crystal	symmetry	case	functional	remark	result
ordered InSe₀.₇₅S₀.₂₅	P3m1	-1.2% biaxial strain parallel to (0001)	PBE+D3(BJ)	-	strain-induced change in total energy 2.075 meV per atom; average in-plane normal stress (+ tensile, − compressive) -0.975 GPa
GeTiO₄	P-3m1	uniaxial strain ε = +0.75% along [11-20]	rigid-ion Morse (force field)	-	strain-induced change in total energy 0.327 meV per atom; uniaxial stress σ (positive in tension) 0.621 GPa
tetragonal hafnium oxide	-	+2% biaxial strain parallel to (110)	PBEsol	doubtful	strain-induced change in total energy 10.81 meV per atom
Al₂NP	R3m	+2% biaxial strain parallel to (0001)	r²SCAN+rVV10	-	strain-induced change in total energy 9.116 meV per atom; average in-plane normal stress (+ tensile, − compressive) 4.834 GPa
ordered InP₀.₂₅As₀.₇₅	Pmm2	-2.4% biaxial strain parallel to (001)	PET-MAD-S 1.6 (machine-learned potential)	-	strain-induced change in total energy 7.187 meV per atom; average in-plane normal stress (+ tensile, − compressive) -1.778 GPa
ZrCl₄ (zirconium tetrachloride)	P2/c	uniaxial strain ε = -3% along [010]	PBE+D3(BJ)	-	strain-induced change in total energy 1.531 meV per atom; uniaxial stress σ (positive in tension) -0.521 GPa
Ca₂TiGeN₄	I-4	-3% (001) biaxial strain, out-of-plane dimension fixed	PET-OMat-S+D3(BJ) (machine-learned potential)	-	strain-induced change in total energy 27.49 meV per atom; average in-plane normal stress (+ tensile, − compressive) -11.44 GPa
Ni6GaAl	P4/mmm	+3% biaxial strain in the (001) plane	PET-OMat-S (machine-learned potential)	-	strain-induced change in total energy 10.56 meV per atom; average in-plane normal stress (+ tensile, − compressive) 4.615 GPa